Simulation summary

According to AMSET without the carriers' screening of phonons (r2SCAN's bands fitted to HSE06's, with spin-orbit coupling), half-Heusler titanium cobalt antimonide has a Fröhlich scattering fraction for holes in the impurity-free crystal at 900 K of 86 %, an AMSET p-type PF_best/PF_worst at 900 K and the optimal doping for the best axis of 1.0, a doping-optimised p-type AMSET power factor along the most favourable axis at 900 K of 64.3 μW/(cm K²), an AMSET electrical conductivity at 900 K for a hole concentration of 10¹⁹ cm⁻³ of 15 S/cm and a hole mobility at p = 10¹⁹ cm⁻³ and 900 K (AMSET) of 9 cm2/V·s.
According to AMSET without the carriers' screening of phonons (r2SCAN's bands fitted to HSE06's, with spin-orbit coupling), cubic barium stannate has a Fröhlich scattering fraction for holes in the impurity-free crystal at 900 K of 98 %, an AMSET p-type PF_best/PF_worst at 900 K and the optimal doping for the best axis of 1.0, a doping-optimised p-type AMSET power factor along the most favourable axis at 900 K of 6.1 μW/(cm K²), an AMSET electrical conductivity at 900 K for a hole concentration of 10¹⁹ cm⁻³ of 1 S/cm and a hole mobility at p = 10¹⁹ cm⁻³ and 900 K (AMSET) of 1 cm2/V·s.
According to AMSET without the carriers' screening of phonons (r2SCAN's bands fitted to HSE06's, with spin-orbit coupling), α-magnesium silver antimonide (temperature: 900, bands: hse06, carriers: holes, doping: 19) has a Fröhlich scattering fraction for holes in the impurity-free crystal at 900 K of 80 %, a polar optical phonon scattering rate of holes in the pure crystal at 900 K of 70.1 per ps, an AMSET electrical conductivity at 900 K for a hole concentration of 10¹⁹ cm⁻³ of 256 S/cm and a thermoelectric power from AMSET for 10¹⁹ holes/cm³ at 900 K of 58 μV/K.
At the AMSET without the carriers' screening of phonons (r2SCAN's bands fitted to HSE06's, with spin-orbit coupling) level, monoclinic ordered Sn0.5Ge0.5Te (space group Cm) (temperature: 900, bands: hse06, carriers: holes, doping: 19) shows a Fröhlich scattering fraction for holes in the impurity-free crystal at 900 K of 56 %, a polar optical phonon scattering rate of holes in the pure crystal at 900 K of 65.3 per ps and a thermoelectric power from AMSET for 10¹⁹ holes/cm³ at 900 K of 382 μV/K.
At the AMSET without the carriers' screening of phonons (r2SCAN's bands fitted to HSE06's, with spin-orbit coupling) level, tetragonal Au2AgGe2Si3P6 (space group I-42m) (temperature: 900, bands: hse06, carriers: holes, doping: 19) shows a Fröhlich scattering fraction for holes in the impurity-free crystal at 900 K of 76 %, a polar optical phonon scattering rate of holes in the pure crystal at 900 K of 49.3 per ps, an AMSET electrical conductivity at 900 K for a hole concentration of 10¹⁹ cm⁻³ of 63 S/cm and a thermoelectric power from AMSET for 10¹⁹ holes/cm³ at 900 K of 448 μV/K.
At the AMSET without the carriers' screening of phonons (r2SCAN's bands fitted to HSE06's, with spin-orbit coupling) level, Ag3Ge2Si3P6 (space group I-43m) (temperature: 900, bands: hse06, carriers: holes, doping: 19) shows a Fröhlich scattering fraction for holes in the impurity-free crystal at 900 K of 81 %, a polar optical phonon scattering rate of holes in the pure crystal at 900 K of 48.0 per ps, an AMSET electrical conductivity at 900 K for a hole concentration of 10¹⁹ cm⁻³ of 61 S/cm and a thermoelectric power from AMSET for 10¹⁹ holes/cm³ at 900 K of 497 μV/K.
At the AMSET without the carriers' screening of phonons (r2SCAN's bands fitted to HSE06's, with spin-orbit coupling) level, KMgSb (space group P4/nmm) shows a Fröhlich scattering fraction for holes in the impurity-free crystal at 900 K of 95 %, an AMSET p-type PF_best/PF_worst at 900 K and the optimal doping for the best axis of 13.4, a doping-optimised p-type AMSET power factor along the most favourable axis at 900 K of 9.4 μW/(cm K²), an AMSET electrical conductivity at 900 K for a hole concentration of 10¹⁹ cm⁻³ of 8 S/cm and a hole mobility at p = 10¹⁹ cm⁻³ and 900 K (AMSET) of 5 cm2/V·s.